D019 MgCd3 (P63/mmc): calculated and measured properties

Bulk modulus. Calculations give 54 GPa with DFT-r2SCAN and 58 GPa with r²SCAN+rVV10. Experiment gives 40.1 GPa (Voigt average from measured stiffnesses).

Superconducting temperature. Calculations give 0 K with anisotropic Eliashberg theory in PBEsol, 0 K with isotropic Eliashberg theory in PBEsol and 0 K with isotropic Eliashberg theory in r²SCAN. Experiment gives 0.185 K (DO_19).

Formation energy. Calculations give -0.07 eV/atom with PET-OMat-S (machine-learned potential), -0.071 eV/atom with MS2, -0.085 eV/atom with DFT-PBEsol, -0.057 eV/atom with r²SCAN+rVV10, -0.058 eV/atom with DFT-r2SCAN and -0.069 eV/atom with DFT-PBE. Measurements give -20.8 kJ/mol for Cd3Mg, or -0.0538 eV/atom (formation enthalpy, 298 K).

C12. Calculations give 42.3 GPa with DFT-r2SCAN. In the lab it is 37.2 GPa.

Band gap. Calculations give 0.00 eV with DFT (LDA), 0.00 eV with r²SCAN+SOC, 0.00 eV with MS2, 0.00 eV with DFT-PBEsol, 0.00 eV with DFT-PBE, 0.00 eV with DFT-r2SCAN, 0.00 eV with r²SCAN+rVV10 and 0.00 eV with PBE+D3(BJ). In the lab it is 0 eV (DO_19, a metal, no gap).

Lattice constant a. Calculations give 6.286 Å with DFT-PBE and 6.152 Å with DFT-PBEsol. In the lab it is 6.23 Å (Ni3Sn type), 6.234 Å (D0_19) and 6.233 Å (DO19).

C11. Calculations give 67.8 GPa with DFT-r2SCAN. Experiment gives 59.2 GPa.

C44. Calculations give 21.9 GPa with DFT-r2SCAN. Experiment gives 10.2 GPa.